Simulation summary

r2SCAN+rVV10 with HSE06 band edges gives SiO2 (111) (α-cristobalite structure) with a Re (0001) overlayer a Schottky barrier height for electrons of 2.96 eV.
r2SCAN with HSE06 band edges predicts that La on Ba's site in Ba2GaNbO6 (Fm-3m) (in the growth that favours it most) (remark: further charges may be stable) has an energy of formation for net charge +1 with the electron chemical potential at the VBM of -3.11 eV and an energy of formation for net charge 0 with the electron chemical potential at the VBM of 1.07 eV.
DFT-r2SCAN predicts that melt-quenched amorphous CoB (atomic ratio Co:B = 80:20) (remark: a learned potential made the glass) has a Young's modulus of 157.916 GPa.
DFT-r2SCAN predicts that trigonal strontium mercury zinc fluoride SrHgZnF6 (P-31c) has a Hg quadrupolar coupling constant CQ (absolute value) of 111 MHz and a highest ν_NQR(Hg) of 55.6 MHz.
r2SCAN with HSE06 band edges predicts that interstitial H in BaGa2Si2O8 (C2/c) has an unpaired-spin count for q = +1 of 0.00, an unpaired-spin count for q = 0 of 1 and an unpaired-spin count for q = -1 of 0.00.
r2SCAN+rVV10 predicts that orthorhombic lithium cerium europium selenide LiCeEuSe3 (Cmcm) has a depth of the opposite-spin VBM below the overall VBM of 1.84 eV and a conduction band edge splitting ΔEc between spin channels of 0.19 eV.
r2SCAN+SOC gives p-type transport in hexagonal cobalt gold sulfide CoAuS2 (P63/mmc) (remark: The undoped crystal's own electrons and holes change the coefficient by 10 μV/K or more up to 10¹⁹ per cm³ at 600 K and up to 10²⁰ at 900 K, and the second set's often at heavier doping and lower temperature too. Those values, of which some even have their sign reversed, hang on the gap, and on giving electrons and holes the same relaxation time. r2SCAN usually makes a gap too narrow. HSE06 gives these bands a gap of 1.17 eV) a Seebeck coefficient at 900 K and a carrier concentration of 1e+18 cm⁻³ of -164 uV/K and a Seebeck coefficient at 900 K and a carrier concentration of 1e+19 cm⁻³ of -73 uV/K.
r2SCAN+U gives trigonal CsO8S2V (P-3) (600 K) a percent of heat-carrying phonon scattering due to four-phonon processes of 21 and a coherences' conductivity κC as a percentage of total lattice thermal conductivity of 27.
r2SCAN+SOC gives monoclinic As3S6Sc (P21/m) (remark: The undoped crystal's own electrons and holes change the coefficient by 10 μV/K or more up to 10¹⁸ per cm³ at 600 K and up to 10¹⁹ at 900 K, and the second set's often at heavier doping and lower temperature too. Those values, of which some even have their sign reversed, hang on the gap, and on giving electrons and holes the same relaxation time. r2SCAN usually makes a gap too narrow. HSE06 gives these bands a gap of 1.25 eV) a thermopower S at 600 K (undoped, direction of third-highest electrical conductivity) of 27 uV/K.
r2SCAN+U gives rhombohedral strontium cobalt indium oxide Sr3CoInO6 (R-3c) a m* (hole polaron) of 10 m_e.
r2SCAN+rVV10 predicts that orthorhombic niobium vanadium molybdenum telluride NbV2MoTe8 (Pmm2) has an elastic anisotropy (universal index) of 2.1.
r2SCAN+rVV10 with HSE06 band edges predicts that Pbcn Rh2S3(100) on Pa-3 PtAs2(100) has a VBM of the film relative to the substrate of -0.03 eV and a CBM of the film relative to the substrate of 0.47 eV.
HSE06+SOC predicts that p-type transport in orthorhombic silver oxide Ag2O3 (Fdd2) has a Seebeck coefficient at room temperature and a carrier concentration of 1e+18 cm⁻³ of 607 uV/K, a Seebeck coefficient at room temperature and a carrier concentration of 1e+19 cm⁻³ of 410 uV/K, a Seebeck coefficient at room temperature and a carrier concentration of 1e+20 cm⁻³ of 230 uV/K and a Seebeck coefficient at room temperature and a carrier concentration of 1e+21 cm⁻³ of 107 uV/K.
HSEsol gives hcp Dy (P63/mmc) (remark: 4f moments left out) a Dy spin magnetic moment ms of 0.36 Bohr magnetons. As measured, it has an ordered moment of 9.5 μB (for Dy, same in ferromagnetic and helical states, neutron diffraction).
r2SCAN+rVV10 with HSE06 band edges predicts that the RuAs2 (010) [Pnnm]/BiAlO3 (11-20) [R3c] interface (remark: this method missed its lab check) has a CBM of the film relative to the substrate of -1.08 eV.
r2SCAN+rVV10 gives Rb2HgCl2F2 (I4/mmm) a mercury electric field gradient (Vzz) of -16.2 ×10²¹ V/m² and an asymmetry parameter of the electric field gradient at Hg of 0.00.